* adsorbate-free Rh(111), surface Rh atom (bonded to 9 Rh, and to C of the adsorbate; 0.1 Å above the adsorbate-free surface's top heavy atom; one of 2 alike) beside reacted Cr(CO)6 (split into C4CrO4 (on Rh) and 2 × CO (on Rh)), at a coverage of 1.01/nm²: r2SCAN on r2SCAN+rVV10 geometries (remark: other products may be lower) Bader charge of Rh (ground state) 0.07 e, Bader charge of Rh (with the core hole, counting its charge) -0.06 e, range of the initial-state Rh 3d5/2 shifts over the like atoms (highest less lowest) 0.05 eV